DFT results

According to r²SCAN, the Σ17 (410)[001] symmetric tilt grain boundary in rutile SnO2 (remark: not checked against measurements) has a work of separation of the perfect crystal along the grain boundary planes of 4.64 J/m2.
At the r²SCAN level, the β-Sn (221)[1$\bar{1}$0] symmetric tilt grain boundary (remark: not checked against measurements) shows a work of separation of the perfect crystal along the grain boundary planes of 1.09 J/m2.
At the r²SCAN level, the Σ41 (910)[001] symmetric tilt grain boundary in bcc Ta (remark: not checked against measurements) shows a work of separation of the perfect crystal along the grain boundary planes of 5.50 J/m2.
At the r²SCAN level, the Σ7 (0001) twist grain boundary in hcp Zr (remark: not checked against measurements) shows a work of separation of the perfect crystal along the grain boundary planes of 3.42 J/m2.
According to r²SCAN, the Σ5 (310)[001] symmetric tilt grain boundary in rock-salt HfN (remark: not checked against measurements) has a work of separation of the perfect crystal along the grain boundary planes of 4.20 J/m2.
According to r²SCAN, the [1$\bar{1}$0] symmetric tilt boundary Σ11(113) in BCC iron (remark: not checked against measurements) has a work of separation of the perfect crystal along the grain boundary planes of 5.17 J/m2.
At the r²SCAN level, the Σ67 (337)[1-10] symmetric tilt grain boundary in rock-salt ZrN (remark: not checked against measurements) shows a work of separation of the perfect crystal along the grain boundary planes of 4.97 J/m2.
At the r²SCAN level, a Σ = 11 (995)/($\bar{3}$ $\bar{3}$ 13) asymmetrical tilt boundary about the [1$\bar{1}$0] axis in f.c.c. aluminum (remark: not checked against measurements) shows a work of separation of the perfect crystal along the grain boundary planes of 2.17 J/m2.
At the r²SCAN level, the (10$\bar{1}$6) symmetric tilt boundary about the [1$\bar{2}$10] axis in hexagonal close-packed Re (remark: not checked against measurements) shows a work of separation of the perfect crystal along the grain boundary planes of 6.70 J/m2.
At the r²SCAN level, the Σ57 (871)[-111] symmetric tilt grain boundary in fcc Rh (remark: not checked against measurements) shows a work of separation of the perfect crystal along the grain boundary planes of 5.34 J/m2.
According to r²SCAN, the (21$\bar{3}$3) twin in WC-type TaN (remark: not checked against measurements) has a work of separation of the perfect crystal along the grain boundary planes of 6.72 J/m2.
According to r²SCAN, the symmetric Σ13 (431) [$\bar{1}$11] tilt boundary in BCC niobium (remark: not checked against measurements) has a work of separation of the perfect crystal along the grain boundary planes of 4.78 J/m2.
According to r²SCAN, the (21-31) twin boundary in hcp Hf (remark: not checked against measurements) has a work of separation of the perfect crystal along the grain boundary planes of 4.10 J/m2.
According to r²SCAN, the diamond-cubic Ge Σ3 (771)/(113)[1$\bar{1}$0] ATGB (remark: not checked against measurements) has a work of separation of the perfect crystal along the grain boundary planes of 2.61 J/m2.
At the r²SCAN level, the Σ73 (1 1 12)[1-10] symmetric tilt grain boundary in bcc W (remark: not checked against measurements) shows a work of separation of the perfect crystal along the grain boundary planes of 8.46 J/m2.
According to r²SCAN, the (10$\bar{1}$5) twin in WC-type MoP (remark: not checked against measurements) has a work of separation of the perfect crystal along the grain boundary planes of 5.70 J/m2.